{"compound": "Ru3PtGa4", "space_group": "Pmmm", "method": "DFT (r2SCAN)", "Ru 4d contribution to N(EF) in states per eV per Ru atom": 0.59, "Pt 5d contribution to N(EF) in states per eV per Pt atom": 0.16, "Ga 4s contribution to N(EF) in states per eV per Ga atom": 0.024, "Ga 4p contribution to N(EF) in states per eV per Ga atom": 0.11}
{"compound": "Pt2Ge3", "space_group": "R-3c, rhombohedral", "method": "DFT (r2SCAN)", "Pt 5d contribution to N(EF) in states per eV per Pt atom": 0.16, "Ge 4s contribution to N(EF) in states per eV per Ge atom": 0.034, "Ge 4p contribution to N(EF) in states per eV per Ge atom": 0.27}
{"compound": "CaLaSi4", "space_group": "I-4m2, tetragonal", "method": "DFT (r2SCAN)", "Ca 3d contribution to N(EF) in states per eV per Ca atom": 0.19, "La 5d contribution to N(EF) in states per eV per La atom": 0.39, "La 4f contribution to N(EF) in states per eV per La atom": 0.13, "Si 3p contribution to N(EF) in states per eV per Si atom": 0.18}
{"compound": "LaYPS", "space_group": "R3m", "method": "DFT (r2SCAN)", "La 5d contribution to N(EF) in states per eV per La atom": 0.58, "La 4f contribution to N(EF) in states per eV per La atom": 0.11, "Y 4d contribution to N(EF) in states per eV per Y atom": 0.48, "P 3p contribution to N(EF) in states per eV per P atom": 0.070, "S 3p contribution to N(EF) in states per eV per S atom": 0.063}
{"compound": "Sr2CuZn5", "space_group": "Cmcm", "method": "DFT (r2SCAN)", "Sr 4d contribution to N(EF) in states per eV per Sr atom": 0.80, "Cu 3d contribution to N(EF) in states per eV per Cu atom": 0.061, "Zn 3d contribution to N(EF) in states per eV per Zn atom": 0.006}
{"compound": "RbAg2Br6", "space_group": "C2/m, monoclinic", "method": "r2SCAN+rVV10", "Ag 4d contribution to N(EF) in states per eV per Ag atom": 0.40, "Br 4p contribution to N(EF) in states per eV per Br atom": 0.31}
{"compound": "Zr2CAs", "space_group": "P63/mmc, hexagonal", "method": "DFT (r2SCAN)", "Zr 4d contribution to N(EF) in states per eV per Zr atom": 0.78, "C 2p contribution to N(EF) in states per eV per C atom": 0.13, "As 4s contribution to N(EF) in states per eV per As atom": 0.011, "As 4p contribution to N(EF) in states per eV per As atom": 0.29}
{"compound": "EuHgSn", "space_group": "P63mc, hexagonal", "method": "DFT (r2SCAN)", "Eu 5d contribution to N(EF) in states per eV per Eu atom": 0.14, "Eu 4f contribution to N(EF) in states per eV per Eu atom": 0.099, "Hg 5d contribution to N(EF) in states per eV per Hg atom": 0.009, "Sn 5s contribution to N(EF) in states per eV per Sn atom": 0.008, "Sn 5p contribution to N(EF) in states per eV per Sn atom": 0.098}